1. orthorhombic (Pca2_1) Hf$_{0.5}$Zr$_{0.5}$O$_{2}$(001) ferroelectric capacitor with W(110) electrodes at zero bias, film thickness 8 cation layers, ordered cations, bcc W constrained to the film's in-plane lattice, abrupt junctions, one domain, P vs. cubic fluorite, top interface fully La-substituted in its last cation plane and deficient by 1/2 O per cation of that plane, P towards the substituted interface: RPBE on r2SCAN+rVV10 geometries (remark: not checked against measurements) electric field in the film perpendicular to the interfaces (positive in the polarisation direction) 0.4 MV/cm
2. Hf$_{0.5}$Zr$_{0.5}$O$_{2}$(001) thin-film capacitor (monoclinic P21/c phase, Ru(0001) electrodes, short-circuited), 8 cation planes thick, ordered alloy, clamped to the polar phase's lattice, twofold axis a along the polar phase's long axis, hcp Ru strained to fit the film, abrupt single-domain model: RPBE on r2SCAN+rVV10 geometries (remark: not checked against measurements; the electrode is strained by up to 5.9%) abs(E$_{z}$) in the film 0.0 MV/cm
3. orthorhombic (Pca2_1) Hf$_{0.5}$Zr$_{0.5}$O$_{2}$(001) ferroelectric capacitor with Mo(110) electrodes at zero bias, 8 cation planes thick, ordered alloy, bcc Mo strained to fit the film, single domain, polarization counted from cubic fluorite, with Si in place of all the outermost cations at its top interface, polarized toward the top interface: PBEsol on r2SCAN+rVV10 geometries (remark: not checked against measurements; an interface reacted) electric field in the film perpendicular to the interfaces (positive in the polarisation direction) -3.5 MV/cm